compound & case & functional & remark & minimum F-Si distance from the solute [angstrom] & q_Bader of the F solute [e] & Voronoi polyhedral volume of the F solute atom [Å³] \\
\hline
F at the Rh/β-Si3N4 coincidence phase boundary, (111) plane of Rh against (0001) plane of β-Si3N4 & site of lowest segregation energy, one solute atom per 1.56 nm², near-coincidence match of 25:3 surface cells, in-plane rotation 30°, misfit accommodated by straining Si3N4 2% and 2% & r2SCAN & an idealized interface, with no sites tried inside the Si3N4 & 1.59 & -0.91 & 14.3 \\